According to r2SCAN on HSE06 geometries, Se_O in wurtzite ZnO (charge +1, spin 1/2, about C1 symmetry, nucleus: O with 4 Zn at 1.95 to 1.99 Å, 3.29 Å from the atom with the most spin) (remark: in a test radical the isotropic part was over 25% off the all-electron value) has a ¹⁷O A_iso of -7.89 MHz and an anisotropic ¹⁷O hyperfine coupling constant b (A∥ = a + 2b) of -6.60 MHz.